r2SCAN+rVV10 run on NiCp2 adsorbed on bare Ir(111), coverage 0.98 per nm², intact (remark: partly dissociated, with a bond stretched by over 18%) finished: shortest bond from adsorbate Ni to surface Ir = 2.46 Å, shortest bond from adsorbate C to surface Ir = 2.17 Å, largest change in Ni-C bond length on adsorption = 1.867 Å, largest change in C-C bond length on adsorption = 0.053 Å, largest change in C-H bond length on adsorption = 0.043 Å